At the LDA level, Ga4Se2STe3 (space group Cm) shows a theoretical band gap of 0.00 eV.
According to LDA, the (110) surface plane of GeSe₂ (space group I-42d) (film 12.8 angstroms in thickness) has a theoretical band gap of 1.38 eV. When bulk GeSe2 (amorphous) is measured, the optical gap is 2.25 eV.
According to RPBE, the (11-20) surface plane of GaAlN₂ (space group P3m1) (film 9.5 angstroms in thickness) has a theoretical band gap of 2.29 eV.
According to BLYP, TiTaCN (space group R3m) has a theoretical band gap of 0.00 eV.